Crystal; Space group; Method; CBM effective mass [mₑ]
ordered K₀.₄Na₀.₆H; C2/m, No. 12; BEEF-vdW; 0.59